Computed values

1. TiRuP (space group Pnma): r2SCAN bulk modulus 232 GPa
2. K3Fe8F24 (space group Cmmm): r2SCAN+U+rVV10 density 3.36 g/cm^3, decomposition energy ΔEd (compound minus competing phases) 46 meV per atom, total density of states (TDOS) at EF 0.30 per eV per atom
3. Au6BeSi (space group R-3), non-spin-polarized: r2SCAN volume 17.1 Å^3/atom
4. RbNaCr2O4 (space group R-3m): HSE06 HSE06 band gap reduction on ferromagnetic spin alignment 0.63 eV, HSE06 band gap in the ferromagnetic state 3.81 eV
5. NaMnFeO4 (space group P-1): r2SCAN+U heat of formation -1.85 eV/atom
6. yttrium(III) telluride (Y2Te3) (space group Fddd): r2SCAN volume 35.4 Å^3/atom
7. Na2MnCl4 (space group Pbam): PBE density 2.47 g/cm^3, decomposition energy ΔEd (compound minus competing phases) 18 meV per atom, E_coh per atom 3.21 eV/atom [expt.: density = 2.53 g/cm³ (Sr2PbO4 type, single crystal, flotation in toluene)]
8. AgBPO2F5 (space group P1): r2SCAN heat of formation -2.46 eV/atom